First-principles data

With rev-vdW-DF2, we obtain for a 2D slab of MoSTe (remark: doubtful) an E$_{vac}$ − E$_{CBM}$ of 5.0 eV.